{"compound": "PbCsI₂Br", "space_group": "Pmmm", "system": "initial space group P21/m", "method": "MACE-MPA-0 (machine-learned potential)", "energy per atom referenced to the Pmmm structure [meV/atom]": 0.00}
{"compound": "β1-AlCu₃", "method": "SevenNet-0 (machine-learned potential)", "energy per atom referenced to the Pmmm structure [meV/atom]": -7.59}
{"compound": "RbPbI2Br", "space_group": "P4/mmm", "method": "LDA", "remark": "doubtful: it includes the strain energy of another functional's geometry", "energy per atom referenced to the Pmmm structure [meV/atom]": 8.81}
{"compound": "ZnMg₃O₄", "space_group": "Cmmm", "method": "PET-OMAD-S+D3(BJ) (machine-learned potential)", "energy per atom referenced to the Pmmm structure [meV/atom]": 0.85}